1. electron-attachment-induced cleavage of vapor-phase SiOI into neutral SiO and the atomic iodine anion: CCSD(T)//ωB97X-D3(BJ) (remark: not checked against measurements) thermochemical onset at 0 K -2.51 eV
2. gas-phase DI channel e⁻ + AsOBr2 → 2e⁻ + AsBr2⁺ + O: CCSD(T)//ωB97X-D3(BJ) (remark: not checked against measurements) thermochemical onset at 0 K 11.75 eV
3. gas-phase dissociative electron attachment e⁻ + ZnHPh → ZnPh⁻ + H: r2SCAN-D4//ωB97X-D3(BJ) (remark: not checked against measurements) thermochemical onset at 0 K 2.22 eV
4. gas-phase dissociative ionization e⁻ + SeMe(NCO) → Se(NCO) + CH3⁺ + 2 e⁻: B2GP-PLYP-D3(BJ)//ωB97X-D3(BJ) (remark: not checked against measurements) thermochemical onset at 0 K 12.30 eV
5. the gas-phase dissociative electron attachment e⁻ + HNiPr2 → (CH3)2CHNHC(CH3)2⁻ + H, parent molecule: diisopropylamine: B2GP-PLYP-D3(BJ)//ωB97X-D3(BJ) (remark: not checked against measurements) thermochemical onset at 0 K 3.89 eV
6. gas-phase dissociative ionization e⁻ + GaF3(py) → GaF2(py)⁺ + F + 2 e⁻, py: pyridine: PBE0-D3(BJ)//ωB97X-D3(BJ) (remark: not checked against measurements) thermochemical onset at 0 K 11.89 eV
7. gas-phase dissociative electron attachment e⁻ + Zn(EtCp)2 → Zn(EtCp) + EtCp⁻: r2SCAN-D4//ωB97X-D3(BJ) (remark: not checked against measurements) thermochemical onset at 0 K 0.81 eV
8. gas-phase dissociative ionization e⁻ + PhOMe → OPh + CH3⁺ + 2 e⁻, parent molecule: anisole: B2GP-PLYP-D3(BJ)//ωB97X-D3(BJ) (remark: this method's mean absolute error is over its lab check's limit; spin-contaminated) thermochemical onset at 0 K 12.60 eV
9. electron-attachment-induced cleavage of vapor-phase WF2Cl4 into neutral WF2Cl3 and the atomic chlorine anion: PBE0-D3(BJ)//ωB97X-D3(BJ) (remark: not checked against measurements) thermochemical onset at 0 K -1.07 eV
10. gas-phase dissociative ionization e⁻ + CaMe → Ca⁺ + CH3 + 2 e⁻: CCSD(T)//ωB97X-D3(BJ) (remark: not checked against measurements) thermochemical onset at 0 K 7.51 eV
11. the gas-phase dissociative ionization e⁻ + SeMe(CF3) → SeMe⁺ + CF3 + 2 e⁻: CCSD(T)//ωB97X-D3(BJ) (remark: not checked against measurements) thermochemical onset at 0 K 11.63 eV
12. electron-attachment-induced cleavage of vapor-phase GeH3Br into neutral GeH2Br and the atomic hydrogen anion: PBE0-D3(BJ)//ωB97X-D3(BJ) (remark: not checked against measurements) thermochemical onset at 0 K 2.76 eV